Task: estimate the HSE06+D3(BJ) result for Hf2Zr2Se4STe3 (space group Pm) (remark: doubtful: the cell and its end members may not have kept one structure).
Answer: energy of mixing from Hf2Zr2S5Te3 and Hf2Zr2Se5Te3 in the Pm structure 1.100 meV/atom